Simulation summary

## cubic BaTiO3 (Pm-3m), -2% uniaxial strain along [001]
HSE06 hybrid DFT results
theoretical minimum direct energy gap: 3.258 eV
expt.: unstrained BaTiO3 (Pm-3m): band gap 3.41 eV (thermal gap from high-temperature equilibrium conductivity (above 600 C), conductivity minimum vs PO2)

## Sc2GaN3 (P-3m1, no. 164)
HSEsol results
theoretical minimum direct energy gap: 3.169 eV